YSc2GaN4 (P1), P1 order with 54% unlike pairs | MACE-MPA-0 (machine-learned potential) | average volume per atom 11.9 Å^3/atom
Ni3PdPtFe5 (#99) | DFT (PBEsol) | average volume per atom 11.9 Å^3/atom